Task: estimate the DFT-r2SCAN result for GaNiSn (space group No. 216).
Answer: width of the hyperbolic energy window 0.00 eV, C*_ab 13, lightness L* 80, a* (+ red, − green) -8, b* value -10 and lowest principal plasma energy 7.33 eV